Calculations on a Zn atom (bonded to 4 O; 2.73 Å from the defect) at interstitial H (charge -1; as a hydroxyl; nearest metals Ga at 2.5 Å, Zn at 2.7 Å, In at 2.8 Å, In at 3.1 Å and In at 3.1 Å) in low-density a-InGaZnO4 (ρ = 4.75 g/cm³) with r²SCAN (remark: not checked against measurements; a learned potential made the glass; metals trap two of the electrons, and in HSE06 such forms are almost never as stable as charge +1; includes a lasting rearrangement of the glass; without the cell's charged background, about 0.2 eV higher per unit of positive charge; with the core hole its sign may differ) yield an initial-state Zn 1s binding-energy shift (relative to its element's mean in the defect-free film) of 0.17 eV and an initial-state Zn 1s binding-energy shift (relative to the same atom without the defect) of 0.53 eV.